| Crystal | Space group | Method | Result |
|---|---|---|---|
| V12RhGa3 | Pmmm | r²SCAN | ρλ figure of merit along the worst transport axis 20.4 ×10⁻¹⁶ Ω m² |
| SrBi3Ru4O14 | C2 | r²SCAN | ρλ figure of merit along the worst transport axis 96.3 ×10⁻¹⁶ Ω m²; transport spin polarization -3 % |
| LaNi2Ga | Pmma | r²SCAN | ρλ figure of merit along the worst transport axis 21.0 ×10⁻¹⁶ Ω m² |
| MgVNi6 | P4/mmm | r²SCAN | ρλ figure of merit along the worst transport axis 26.2 ×10⁻¹⁶ Ω m²; transport spin polarization -18 % |
| Ca2PtZn3Ga4 | P-4m2 | r²SCAN | ρλ figure of merit along the worst transport axis 18.8 ×10⁻¹⁶ Ω m² |
| Fe3RuRh12 | P4/mmm | r²SCAN | ρλ figure of merit along the worst transport axis 17.8 ×10⁻¹⁶ Ω m²; transport spin polarization -4 % |
| Sc4InC2Sb | P-6m2 | r²SCAN | ρλ figure of merit along the worst transport axis 631 ×10⁻¹⁶ Ω m² |
| Fe2Co5Ge | Pbam | r²SCAN | ρλ figure of merit along the worst transport axis 16.6 ×10⁻¹⁶ Ω m²; transport spin polarization 71 % |
| La2Pd4Al3Si | P-4m2 | r²SCAN | ρλ figure of merit along the worst transport axis 30.5 ×10⁻¹⁶ Ω m² |
| La8Al2Sn | Immm | r²SCAN | ρλ figure of merit along the worst transport axis 25.4 ×10⁻¹⁶ Ω m² |
| Ni2IrSn4 | R-3m | r²SCAN | ρλ figure of merit along the worst transport axis 23.0 ×10⁻¹⁶ Ω m² |
| ScNb2Mn3 | P4/mmm | r²SCAN | ρλ figure of merit along the worst transport axis 31.5 ×10⁻¹⁶ Ω m²; transport spin polarization 36 % |
| ordered Rh2ZnSn0.5Si0.5 | P4/mmm | r²SCAN | ρλ figure of merit along the worst transport axis 16.7 ×10⁻¹⁶ Ω m² |
| NiCu3 | P2/m | r²SCAN | ρλ figure of merit along the worst transport axis 8.71 ×10⁻¹⁶ Ω m² |
| VRh8 | I4/mmm | r²SCAN | ρλ figure of merit along the worst transport axis 9.24 ×10⁻¹⁶ Ω m² |
| Sr2Au2Zn | Immm | r²SCAN | ρλ figure of merit along the worst transport axis 25.4 ×10⁻¹⁶ Ω m² |